DFT-LDA predicts that Sb2Se3 (Pnma) (+2% biaxial strain in the (100) plane) has a computed Eg of 0.71 eV. Experimentally, unstrained Sb2Se3 (Pnma) has a band gap of 1.2 eV (300 K).

PBE+U predicts that potassium silver iron fluoride (K₂AgFeF₆) (Fm3̄m) (under uniaxial strain of +1% in the [111] direction) (remark: not the ground state) has a highest spin magnetic moment among all atomic sites of 4.341 Bohr magnetons.